DFT results

Q: What does DFT (PBEsol) give for CoAl (cobalt aluminide) (space group Pm-3m) (under uniaxial compression along [111], all other stress components relaxed) (remark: past the first instability in r2SCAN)?
A: The σ_true (compression positive) at compressive strain ε = 18% is 147.8 GPa, the σ_true (compression positive) at compressive strain ε = 20% is 179.2 GPa, the σ_true (compression positive) at compressive strain ε = 22% is 214.3 GPa, the σ_true (compression positive) at compressive strain ε = 24% is 253.2 GPa, the σ_true (compression positive) at compressive strain ε = 26% is 297.4 GPa and the σ_true (compression positive) at compressive strain ε = 28% is 348.7 GPa.

Task: estimate the r2SCAN molecular dynamics result for one impact of a neutral 50 eV Ar atom on half-monolayer O on Mo(110), (2×1) structure with O in threefold-coordinated hollow sites (incident at 30° from the normal, on a line that passes 0.18 Å from Mo at the top and 1.82 Å from O 1.1 Å above the top, slab at 0 K, depths below the host's highest atom, negative above it) (remark: one trajectory, not a mean).
Answer: potential energy gain after 0.8 fs -0.03 eV, potential energy gain after 5 fs -0.03 eV, potential energy gain after 9.2 fs 0.06 eV, potential energy gain after 13.4 fs 0.54 eV, potential energy gain after 17.6 fs 2.97 eV and potential energy gain after 22.8 fs 26.57 eV

Q: What does TASK give for an O vacancy near the Si(001)/SiO2 boundary (model no. 3) (1.8 Å from interface 1 on the amorphous SiO2 side) (remark: one site in one model; shallow levels aren't counted)?
A: The most stable charge state over the full Si bandgap is 0.00 e.

Task: estimate the LAK ΔSCF on r2SCAN geometries result for an O atom (neighbours Ga at 1.86 Å (which has 4 O), Ga at 1.88 Å (4 O), Ga at 1.96 Å (5 O); 2.95 Å from the defect) at an O vacancy holding one H (charge -1; as H on metal; the missing O was bonded to 3 Ga; nearest metals Ga at 1.9 Å, Ga at 2.1 Å, Ga at 2.4 Å, Ga at 2.7 Å and Ga at 3.4 Å) in amorphous indium-gallium oxide (1:2 In:Ga) (remark: not checked against measurements; a learned potential made the glass; it may ionize in a larger cell; metals trap two of the electrons, and in HSE06 such forms are almost never as stable as charge +1; without the cell's charged background, about 0.2 eV higher per unit of positive charge).
Answer: O 1s core-level shift (CLS) from the mean O binding energy in the pristine film 0.67 eV

Q: What does r2SCAN+rVV10 give for antipolar orthorhombic (Pbca) Hf0.5Zr0.5O2 with Be on 3.12% of the cation sites and compensating vacancies on 1.56% of the O sites (clamped to the polar phase's (111) plane at +2% biaxial strain, in its own lowest orientation, one quasi-random Zr16Hf15BeO63 cell) (remark: not checked against measurements)?
A: The shortest pseudocubic lattice parameter is 5.067 Å, the intermediate pseudocubic lattice parameter is 5.117 Å and the longest cell edge in the pseudocubic setting is 5.295 Å.

Q: What does r2SCAN+rVV10//rev-vdW-DF2 give for atomic I adsorbed on Ni-terminated δ-Ni2Si(100) (axes b < a < c) precovered with 5.7 CO per nm² (1.05 nm² cell) (remark: the same calculation in rev-vdW-DF2 missed its lab check on clean surfaces; the layer rearranges into a higher form than its reference, and a lower one may exist)?
A: The adsorption energy ΔE_ads (exothermic negative) is -2.62 eV and the adsorption energy difference from the bare surface (positive if weaker) is 0.62 eV.

Task: estimate the DFT (PBEsol) result for the band of the C-N stretch of N bonded to C and Mo (mixed with the Mo-N stretch of N bonded to C and Mo; the higher in wavenumber of 2 such; one mode per cell) at the reacting site after the step O-H* + Mo(NtBu)2(NMe2)2 → O-Mo(NtBu)2(NMe2)* + HNMe2 on low-cristobalite SiO2(101) (single-silanol coverage: 4.9 nm⁻²) (in-plane cell area of 1.6 nm²) (remark: the product may have lower forms).
Answer: average length of the stretching bonds 1.442 Å

Task: estimate the r2SCAN+rVV10 result for the reaction Si-N + H2S → Si-SH + H-N of one molecule with one Si-N bond in amorphous SiOCN with 11% H (modelled as Si40O40N18C10H14) (at one 1.74 Å bond picked for a low transition state, with the attacked Si bonded to 1 O, 1 N and 2 C, and the leaving N to 1 H and 2 Si at angles of 113° and 121° to the bond) (remark: barely checked against measurements; the glass is a bond-switching model; probably about 0.2 eV too low, to judge by coupled cluster on molecules; the attacked bond doesn't fully break).
Answer: barrier height ΔE‡ relative to the infinitely separated molecule and glass 0.33 eV and reaction barrier measured from the molecule's most stable state beside the bond 0.76 eV